* Pd3Ag [Cmmm], neutral interstitial N, 32-atom simulation cell, Ag-rich chemical potentials: PET-MAD-S 1.6 (machine-learned potential) ΔE_f 1.1 eV
* SnSi5 [Cmc21], neutral Si-on-Sn antisite, 36-atom cell, Si-rich: OFR2 (remark: doubtful: it includes the strain energy of another functional's geometry) ΔE_f 0.8 eV
* HfTaAl4 [F-43m], neutral Al-on-Ta antisite, 24-atom cell, μ_i = μ_i(pure element): PET-OMat-S (machine-learned potential) ΔE_f 1.5 eV
* ordered PtS0.25Se1.25Te0.5 [Pm], neutral S-on-Pt antisite (next to 4 Se and 2 Te), 24-atom cell, μ_i = μ_i(pure element): rev-vdW-DF2 ΔE_f 1.7 eV